r2SCAN+rVV10 predicts that a single Ru adatom on Ru(0001), with a full layer of H in fcc hollows (remark: the adatom is metastable, as it's lower once it enters or rearranges the surface; functionals disagree on its spin) has a distance to the nearest H atom (at its lowest site) of 1.81 Å, a height above the clean surface's outermost atom (at its lowest site) of 0.89 Å, a Bader charge (at its lowest site) of 0.32 e and a magnitude of its Hirshfeld spin moment (at its lowest site) of 1.87 μB.
ωB97M-V//ωB97X-D3(BJ) gives the gas-phase dissociation InMe2(OSiMe3)⁻ → InMe2 + OSiMe3⁻ (remark: not checked against measurements) a dissociation energy at 0 K of 2.01 eV.
r2SCAN ΔSCF on r2SCAN+rVV10 geometries predicts that an In atom (in C2H6In; bonded to 2 C, and to O of the surface) of reacted InMe3 (split into C2H6In (on O) and CH3 (on Si)) on amorphous SiO2 with 4.1 Si-CH3 per nm² (coverage 0.69 per nm²) (remark: not checked against measurements; one small patch, and a learned potential made the glass; other products may be lower) has a core-level In 3d5/2 binding-energy shift (relative to In bonded to 3 C in gaseous InMe3) of 0.06 eV, an initial-state part of the In 3d5/2 shift (relative to In bonded to 3 C in gaseous InMe3) of 0.80 eV and a final-state (screening) part of the In 3d5/2 shift (relative to In bonded to 3 C in gaseous InMe3) of -0.74 eV.
transition-state theory on rev-vdW-DF2//r2SCAN+rVV10 gives the ligand transfer Cl* + HCOOH → HCOO* + HCl, which hands HCOO to a top Zn atom (originally bonded to 4 Cl) on (100) facet of δ-ZnCl2 (1.82 nm² slab cell) (remark: r2SCAN+rVV10 missed its lab check on barriers; a lower path may exist) a log10 of the rate of crossing the barrier in s⁻¹ (from the gas at 1 Torr, per free site, 150 °C) of -6.8, a log10 of the rate of crossing the barrier in s⁻¹ (from the gas at 1 Torr, per free site, 250 °C) of -5.3, a log10 of the rate of crossing the barrier in s⁻¹ (from the gas at 1 Torr, per free site, 350 °C) of -4.2, a log10 of the rate constant of crossing the barrier in s⁻¹ (from the adsorbed state, 150 °C) of 0.9, a log10 of the rate constant of crossing the barrier in s⁻¹ (from the adsorbed state, 250 °C) of 3.1 and a log10 of the rate constant of crossing the barrier in s⁻¹ (from the adsorbed state, 350 °C) of 4.6.
PBEsol predicts that F in place of O in a stack of (010) monoclinic HfO2 between (111) Pt electrodes (2.4 Å from the terminating plane of the electrode at interface 1, local bonding 2 Hf + 1 Pt, density per area 9.4×10¹³ cm⁻²) (remark: one site in one model) has a number of Bader electrons that the electrode gains from the defect of 0.33 and a Bader charge of the F atom of -0.78 e.
optB88-vdW//rev-vdW-DF2 gives the dissociation of adsorbed CHCN into adsorbed CH and CN on the Si-terminated NiSi2(111) surface (remark: the same calculation in rev-vdW-DF2 missed its lab check) an activation barrier from the adsorbed reactant of 1.76 eV.
optB88-vdW//rev-vdW-DF2 gives *SiBrI → *SiBr + *I on Mo3Si(110) (Si-terminated) (remark: the same calculation in rev-vdW-DF2 missed its lab check) an activation barrier from the adsorbed reactant of 0.16 eV.
transition-state theory on r2SCAN+rVV10 gives the reaction pyridine → C5H5N(H)* (in which the surface's O-H bond parts, with what it took from the surface in brackets) on a-Ta2O5 slab with 4.7 surface OH per nm² (1.27 nm² periodic slab, gas held at 10 Pa) (remark: this method missed its lab check on sticking probabilities; from a constrained structure, not a true saddle; one patch of a glass that a learned potential made; the product can fall back, so it assumes a further step that takes 1 s; the product isn't quite the equation's; the slab has a lower form; with estimated vibrations) a log10 of the net rate per site in s⁻¹, ignoring competing reactions (150 °C) of -3.3, a log10 of the net rate per site in s⁻¹, ignoring competing reactions (250 °C) of -3.1, a log10 of the net rate per site in s⁻¹, ignoring competing reactions (350 °C) of -4.5 and a log10 of the net rate per site in s⁻¹, ignoring competing reactions (450 °C) of -5.7.
r2SCAN ΔSCF on r2SCAN+rVV10 geometries predicts that an S atom (bonded to H and C, and to Ti of the surface) of intact adsorbed EtSH on surface-hydroxylated anatase TiO2(001) (4.7 OH_t/nm²) (adsorbed at an areal density of 0.78/nm²) (remark: not checked against measurements; the real surface's full reconstruction is left out) has a core-level S 2p3/2 binding-energy shift (relative to S bonded to H and C in gaseous EtSH) of -0.21 eV, an initial-state part of the S 2p3/2 shift (relative to S bonded to H and C in gaseous EtSH) of 1.54 eV and a final-state (screening) part of the S 2p3/2 shift (relative to S bonded to H and C in gaseous EtSH) of -1.75 eV.
r2SCAN gives Re at the Σ9 (221)[1-10] symmetric tilt grain boundary in bcc Mo (one solute atom per 0.89 nm²) (remark: this method missed its lab check) a segregation energy from a substitutional site in bulk Mo (negative if bound) (most stable site) of -0.51 eV.
RPBE ΔSCF on r2SCAN+rVV10 geometries gives a C atom (in C2H6N; bonded to 3 H and N; one of 2 alike) of the adsorbed product of the step SiMe3(NMe2) → SiMe3* + NMe2* on clean Pd(111) (adsorbed at an areal density of 0.95/nm²) (remark: its lab check passed, but had no case like this; the product may have lower forms) a core-level C 1s binding energy (from the Fermi level, calibrated to one measured line) of 284.86 eV.
optB86b-vdW on r2SCAN geometries gives vacancy-mediated migration of Mg in cubic nickel monoaluminide in Pm-3m, No. 221 (substituting for Al, as a complex with a vacant Al site) (remark: the same calculation in r2SCAN missed its lab check; an upper bound) an activation energy of diffusion at a fixed vacancy concentration of 1.77 eV.
RPBE on r2SCAN geometries predicts that Zn on Cu's site at the coherent twin boundary on (111) in cubic copper in Fm-3m, No. 225 (remark: not checked against measurements) has a segregation energy (on the site nearest the fault plane, negative if bound) of -0.019 eV.
harmonic transition-state theory on RPBE//rev-vdW-DF2 predicts that B2* → 2 B* on Si-terminated tetragonal WSi2(112) (remark: an adsorbed atom has sunk below the surface; the surface itself rearranges; the barrier may be too low, as DFT didn't follow the whole path) has a log10 of the backward rate constant in s⁻¹ (300 °C, per site at unit coverages) of 2.0.
r2SCAN+rVV10 gives an unsupported 6-cation-layer (100) slab cleaved from ferroelectric o-ZrO2 (Pca21) (top and bottom surfaces each losing 1 O per 26 Å² cell and gaining 2 Cl per O lost, polar direction c) (remark: not checked against measurements) an effective coordination number in cation layer 1 (counted from the surface, mean of both faces) of 5.5, an effective coordination number in cation layer 2 (counted from the surface, mean of both faces) of 6.8 and an effective coordination number in cation layer 3 (counted from the surface, mean of both faces) of 6.8.
rev-vdW-DF2 gives the reaction SiH2Cl* → SiHCl* + H* on Si-terminated NbSi2(10-12) a Si-H distance in the transition state (breaking bond) of 2.02 Å, a magnitude of the transition state's imaginary frequency (rigid slab) of 455 cm-1, a net Bader charge on the adsorbate in the transition state of -0.61 e and a zero-point correction to the forward barrier of -0.07 eV.
ωB97M-V/SMD//B3LYP-D4 with no outer waters gives [VOF(H2O)4]+ in water (distorted octahedron, spin multiplicity 2) a Wiberg bond order from V to F of 0.58, a Wiberg bond order from V to oxo of 2.09, a lowest Wiberg bond order from V to water of 0.16 and a highest Wiberg bond order from V to water of 0.33.
PBEsol predicts that an As dopant on a Zn site in rhombohedral indium gallium zinc oxide in R3m, No. 160 (ordered model, q = +1) (remark: its small supercell probably lowers the symmetry; rough, as it relaxed to another structure than r2SCAN's; that move may be an artifact of one k-point) has a distance from As to O (the nearest O) of 1.92 Å, a stretching force constant between As and O (the nearest O) of 7.7 eV/Å², a distance from As to O (the 2nd nearest O) of 1.95 Å, a stretching force constant between As and O (the 2nd nearest O) of 6.1 eV/Å², a distance from As to O (the 3rd nearest O) of 1.97 Å and a stretching force constant between As and O (the 3rd nearest O) of 3.4 eV/Å².
G0W0 from r2SCAN + r2SCAN relaxation energies predicts that Si on Pb's site in tetragonal PbTiO3 in P4mm (remark: a lower state may be missing; the host's gap is unsure; not converged with the cell's size; not checked against measurements) has a transition level above valence band (+1/0) of 3.05 eV.
r2SCAN+rVV10//rev-vdW-DF2 predicts that the TiSi(210) surface reaction CH2CH* → CH2C* + H* (Si-terminated slab, cell edges b < c < a) (remark: the same calculation in rev-vdW-DF2 missed its lab check) has an activation barrier from the adsorbed reactant of 0.94 eV.
r2SCAN+rVV10 predicts that the WCl6/m-HfO2(-111) adsorption system, fluorinated surface with 18.3 fluorine atoms/nm² (0.76 intact molecules per nm²) (remark: the surface is metastable, as it has a lower form) has a net Bader charge on the adsorbate of 0.04 e and a vacuum level shift on adsorption of -0.31 eV.
r2SCAN ΔSCF gives a Ga atom (neighbours O at 1.81, 1.84, 1.93 and 2.15 Å; H at 1.72 Å; nearest metal Ga at 2.80 Å; 1.72 Å from the defect) at an O vacancy holding two H (charge +2; as one H on metal and a hydroxyl; the missing O was bonded to 4 Ga; nearest metals Ga at 1.8 Å, Ga at 2.0 Å, Ga at 2.2 Å, Ga at 2.2 Å and Ga at 3.3 Å) in amorphous ternary oxide containing indium and gallium in a mole ratio of 1 to 2 (remark: not checked against measurements; a learned potential made the glass; without the cell's charged background, about 0.2 eV higher per unit of positive charge) a core-level Ga 2p binding-energy shift (relative to its element's mean in the defect-free film) of 0.04 eV.
HSE06 gives an N dangling bond (backed by three Ga) near the interface of Al2SiO5 on GaN(0001) (1.1 Å into the GaN from interface 2, the N face, (000-1), of GaN against Al2SiO5, total charge 0, reaction: among the atoms of N• + H2, a step that breaks N-H and forms N-H) (remark: one path at one site in one model; a more direct path may be much lower; the dangling bond's spin starts on another atom; not checked against measurements) an energy of the transition state relative to the neutral dangling bond alone and H2 in the gas of 0.89 eV.
r2SCAN-D4//PBE0-D3(BJ) predicts that the gas-phase reaction MoO2Br2 → MoO2Br + Br (remark: not checked against measurements) has a reaction enthalpy at 298 K of 367.2 kJ/mol.
HSE06 on r2SCAN geometries gives an H atom (of a hydroxyl; nearest O at 0.981 and 2.02 Å; its O has Ga at 1.90 Å (which has 5 O), Zn at 1.96 Å (4 O)) at interstitial H (charge -1; as a hydroxyl; nearest metals Zn at 2.4 Å, Ga at 2.5 Å, Zn at 3.0 Å, In at 3.2 Å and Ga at 3.3 Å) in a-In–Ga–Zn–O with cation ratio In:Ga:Zn = 4:2:3 (remark: such values missed their lab check, which had only other elements; a learned potential made the glass; it may ionize in a larger cell; metals trap two of the electrons, and in HSE06 such forms are almost never as stable as charge +1; includes a lasting rearrangement of the glass) a quadrupole coupling C_Q of ²H of 0.250 MHz and a field-gradient asymmetry η of 0.08.
r2SCAN+rVV10 gives a free-standing Hf0.5Zr0.5O2 slab (parent phase: monoclinic P21/c, orientation: (111), cation layers: 5) (alternating Hf and Zr planes, 2×1 supercell, clean surfaces) (remark: not checked against measurements) an effective coordination number in cation layer 1 (counted from the surface, mean of both faces) of 5.55, an effective coordination number in cation layer 2 (counted from the surface, mean of both faces) of 6.7 and an effective coordination number in cation layer 3 (counted from the surface, mean of both faces) of 6.7.
binary-encounter-Bethe (BEB) theory on Hartree-Fock orbitals with an ωB97M-V threshold gives gaseous S2F2 (name: disulfur difluoride) (remark: not checked against measurements) an electron-impact ionization rate coefficient (Maxwellian electrons, kT = 2 eV) of 1.1e-16 m³/s, an electron-impact ionization rate coefficient (Maxwellian electrons, kT = 3 eV) of 1e-15 m³/s, an electron-impact ionization rate coefficient (Maxwellian electrons, kT = 5 eV) of 7.4e-15 m³/s and an electron-impact ionization rate coefficient (Maxwellian electrons, kT = 10 eV) of 4.3e-14 m³/s.
r2SCAN+rVV10 gives the reaction BuSH → SBu* + H* (by S-H scission; BuSH = butanethiol) on CoSi2(111) terminating in a Si-Co-Si sandwich layer, without adsorbates (in-plane cell area 1.10 nm²) a Bader charge of the reacting S atom at the transition state of -0.40 e and a Bader charge of the reacting H atom at the transition state of 0.07 e.
HSE06 predicts that an In dopant on a Ga site in corundum-type gallium(III) oxide (electrically neutral) has a distance from In to O (the 3 nearest O) of 2.05 Å, a stretching force constant between In and O (the 3 nearest O) of 10.7 eV/Å², a distance from In to O (the 4th to 6th nearest O) of 2.20 Å and a stretching force constant between In and O (the 4th to 6th nearest O) of 4.2 eV/Å².
RPBE//r2SCAN+rVV10 gives the ligand transfer O* + NbF5 → O-NbF4* + F*, which hands F to a top Mg atom (originally bonded to 5 O) on (100)-oriented MgO with a clean surface (1.41 nm² slab cell) (remark: not checked against measurements) an adsorption energy before reaction (negative if bound) of -1.54 eV and a reaction energy (from the separated reactants to the product) of 0.57 eV.
HSE06 predicts that Ni on Al's site in wurtzite AlN in P63mc (net spin 2 μB at charge -1 and 1 μB at charge -2) has a mass-weighted displacement ΔQ between the charge states (-1/-2) of 1.37 amu^½ Å and a largest displacement of an atom between the charge states (-1/-2) of 0.14 Å.
r2SCAN predicts that a Ga atom (bonded to 4 O; 3.62 Å from the defect) at an O vacancy holding one H (charge -1; as H on metal; the missing O was bonded to 2 In, 1 Ga and 1 Zn; nearest metals Ga at 1.8 Å, In at 1.9 Å, Zn at 2.6 Å, In at 3.0 Å and Ga at 3.6 Å) in a-In–Ga–Zn–O with cation ratio In:Ga:Zn = 1:3:2 (remark: such values missed their lab check; a learned potential made the glass; it may ionize in a larger cell; metals trap two of the electrons, and in HSE06 such forms are almost never as stable as charge +1) has a quadrupole coupling C_Q of ⁷¹Ga of -17.1 MHz and a field-gradient asymmetry η of 0.50.